DFT results

Ru2SrSi2 (I4/mmm) | PBE | heat of formation -0.66 eV/atom